With r2SCAN, we obtain for a defect pair of a S atom occupying an O lattice site and a C atom occupying an O lattice site in monoclinic gallium sesquioxide (charge 0, on the O site with 3 Ga at 1.84 to 1.94 Å) (remark: such values missed their lab check, which had only other elements) an initial-state Ga 2p core-level binding-energy shift relative to the perfect crystal, averaged over 2 atoms 2.3 Å from the defect center of -0.28 eV, a Ga 2p XPS binding energy shift from the pristine host (initial-state approximation, one atom 2.4 Å away from the defect center) of -0.08 eV, an initial-state Ga 2p core-level binding-energy shift relative to the perfect crystal, averaged over 2 atoms 2.6 Å from the defect center of 0.40 eV and a Ga 2p XPS binding energy shift from the pristine host (initial-state approximation, one atom 2.7 Å away from the defect center) of 0.41 eV. Calculations on a defect pair of a vacancy on the P sublattice and a N atom occupying a P lattice site in zinc-blende gallium monophosphide (F-43m) (charge -1) with r2SCAN (remark: such values missed their lab check, which had only other elements; one k-point can split like atoms by about 0.3 eV) yield a Ga 2p XPS binding energy shift from the pristine host (initial-state approximation, one atom 5.7 Å away from the defect center) of -0.41 eV, a P 2p XPS binding energy shift from the pristine host (initial-state approximation, one atom 5.8 Å away from the defect center) of -0.40 eV and a Ga 2p XPS binding energy shift from the pristine host (initial-state approximation, one atom 6.4 Å away from the defect center) of -0.41 eV. Calculations on an interstitial Au atom in cubic gallium monoarsenide (charge +1) with r2SCAN (remark: such values missed their lab check, which had only other elements; one k-point can split like atoms by about 0.3 eV) yield an initial-state Ga 2p core-level binding-energy shift relative to the perfect crystal, averaged over 2 atoms 2.5 Å from the defect center of 0.47 eV, a Ga 2p XPS binding energy shift from the pristine host (initial-state approximation, one atom 2.6 Å away from the defect center) of 0.45 eV, a Ga 2p XPS binding energy shift from the pristine host (initial-state approximation, one atom 3.6 Å away from the defect center) of 0.34 eV and an initial-state Ga 2p core-level binding-energy shift relative to the perfect crystal, averaged over 3 atoms 3.7 Å from the defect center of 0.19 eV. With r2SCAN, we obtain for Tc on Ga's site in CuAu-I ordered InGaAs2 (P-4m2) (In and Ga in alternate (001) planes (the real alloy is mostly random), charge 0) (remark: such values missed their lab check, which had only other elements; one k-point can split like atoms by about 0.3 eV) an initial-state Ga 2p core-level binding-energy shift relative to the perfect crystal, averaged over 4 atoms 4.1 Å from the defect center of -0.06 eV and an initial-state In 3d core-level binding-energy shift relative to the perfect crystal, averaged over 7 atoms 4.2 Å from the defect center of -0.04 eV. With r2SCAN, we obtain for a defect pair of a S atom occupying a N lattice site and a Be atom occupying a Ga lattice site in wurtzite gallium mononitride (P6_3mc) (charge 0) (remark: such values missed their lab check, which had only other elements) an initial-state Ga 2p core-level binding-energy shift relative to the perfect crystal, averaged over 2 atoms 2.8 Å from the defect center of 0.41 eV, a Ga 2p XPS binding energy shift from the pristine host (initial-state approximation, one atom 2.9 Å away from the defect center) of 0.38 eV, an initial-state Ga 2p core-level binding-energy shift relative to the perfect crystal, averaged over 4 atoms 3.2 Å from the defect center of -0.06 eV, an initial-state Ga 2p core-level binding-energy shift relative to the perfect crystal, averaged over 2 atoms 3.6 Å from the defect center of -0.15 eV and an initial-state Ga 2p core-level binding-energy shift relative to the perfect crystal, averaged over 2 atoms 3.8 Å from the defect center of -0.16 eV.